Relaxed structures from a DFT study of the gas-phase protolysis Ir(hfac)(CO)2 + HI → IrI(CO)2 + Hhfac; Hhfac: hexafluoroacetylacetone (enol), hfac: hexafluoroacetylacetonate

They can include metastable forms and fragments. Learned potentials proposed many of the starting structures.

An intermediate (7 C, 6 F, 2 H, 1 I, 1 Ir and 4 O atoms, singlet), relaxed in ωB97X-D3(BJ):
21
pbc="F F F"
Ir -0.731 1.124 -1.465
C 0.899 2.061 -1.873
O 1.85 2.607 -2.154
C -1.835 2.632 -1.594
O -2.515 3.535 -1.677
O 0.321 -0.653 -1.415
C 0.576 -1.321 -0.369
C 0.386 -0.988 0.969
H 0.665 -1.717 1.724
C -0.097 0.264 1.393
O -0.478 1.231 0.699
C -0.149 0.56 2.913
F -1.377 0.958 3.263
F 0.716 1.545 3.206
F 0.173 -0.509 3.657
C 1.218 -2.684 -0.714
F 0.409 -3.388 -1.512
F 1.474 -3.421 0.378
F 2.38 -2.483 -1.358
I -2.925 -0.26 -1.076
H -0.959 0.906 -2.995
